Computed values

substitutionally H-doped Zn₂SnO₄ (P₄₁₂₂) (6.25% of O sites, 3.1×10²¹ cm⁻³) (periodic array of neutral dopants, site beside 3 Zn and 1 Sn, at the undoped r2SCAN lattice, site symmetry 1) was studied in r²SCAN (remark: not checked against measurements), where its mean nearest-neighbour distance of hydrogen equals 2.214 Å, its shortest nearest-neighbour bond length at the hydrogen atom equals 1.740 Å, its maximum nearest-neighbour distance of H equals 2.597 Å, its displacement Δr of H relative to the host lattice site equals 0.39 Å, its mean nearest-neighbour distance at the substitution site in the pristine host equals 2.042 Å and its average relative change in lattice parameter for an unconstrained cell equals 0.436 %.